{"compound": "*Si₃H₈ decomposition to *SiH₃SiH₂ + *SiH₃ over the Si-terminated (110) facet of Mo₃Si already covered by 14.8 F adatoms per nm²", "system": "A = 1.35 nm²", "method": "rev-vdW-DF2", "remark": "the layer has a lower arrangement that the search missed; the surface itself rearranges; counts from the reactant's rearranged layer; the top may be too high, as its layer is in a higher form than the reactant's; may include a further rebuilding of the surface; the barrier may be too low, as DFT didn't follow the whole path; an earlier saddle may be higher", "Si–Si distance at the transition state (breaking bond) [angstrom]": 3.36, "TS imaginary mode frequency with a frozen slab (absolute value) [1/cm]": 125, "Bader charge on the adsorbate in the transition state (net) [e]": 0.29, "ZPVE correction to the forward barrier height [eV]": 0.03}